compound  symmetry  system  lab value  functional  remark  result
Cu5Pt(10-10) slab  P-3m1  9.1-Å-thick slab  -  MEAM (force field)  -  E_surf 1.40 J/m2
MoS4Ti  P-6m2  -  -  DFT-LDA  -  D(E) averaged from about 0.4 eV below to about 0.4 eV above E_F 0.238 states/eV per atom
AuCrO2  R-3m  Zn substitutional on Au (Zn_Au), dopant: Zn, 14.3%  -  GGA-PBE  doubtful: the moment doesn't fit the electron count, so bands are partly filled on this k-mesh  net magnetic moment of the simulation cell (spin only) 20.15 μ_B; largest on-site spin moment 2.805 μ_B
Mg3O4Zn(11-20) slab  R-3m  6.0-Å-thick slab  -  vdW-DF-C09  -  theoretical minimum direct band gap 1.505 eV
As2FeMo  Pmn21  W substitutional on Mo (W_Mo), dopant: W, 25%  -  GGA-PBE  -  lattice constant a 3.349 angstrom; unit cell dimension b 5.821 angstrom; cell length c 6.341 angstrom; ⟨d_NN⟩ (dopant site, 6-fold coordination) 2.559 angstrom; change in average atomic volume 0.200 %
gray tin (Sn)  -  (001)-oriented surface, 9.8 Å film with H-terminated surfaces  -  GGA-PBEsol  -  z_max − z_min of the non-H nuclei in the slab 8.041 angstrom; smallest separation between two non-hydrogen atoms 2.806 angstrom
CaSiSr(010) slab  Pnma  9.8-Å-thick slab  -  HSE06@PBE  -  ionization potential 3.02 eV
AuPt7  Fm-3m  neutral Pt vacancy (V_Pt) (next to 12 Pt), supercell of 32 atoms, under gold-rich conditions  -  PET-OMat-S (machine-learned potential)  -  formation energy E_f 1.22 eV
face-centered cubic Ti  -  -  Ti (P63/mmc): bulk modulus 107.7 GPa (293 K)  GGA-PBEsol  -  B_0 114 GPa
InP  -  (110)-oriented slab, t ≈ 8 Å, outermost P atoms replaced with Sb  -  GGA-PBE  -  mean nearest-neighbour distance 2.605 angstrom; z_max − z_min of the atomic positions 7.604 angstrom; distance from a substituted site to the nearest host atom in the film 2.773 angstrom
cobalt blue (Al2CoO4)  -  Cu substitutional on Co (Cu_Co), site fraction 1/8  -  GGA-PBEsol  doubtful: the moment doesn't fit the electron count, so bands are partly filled on this k-mesh  net magnetic moment of the simulation cell (spin only) 2.646 μ_B; largest on-site spin moment 2.354 μ_B
3C-CGe  -  neutral native C interstitial (C_i), 54-atom supercell  -  GGA-PBE  -  largest on-site spin moment 0.235 μ_B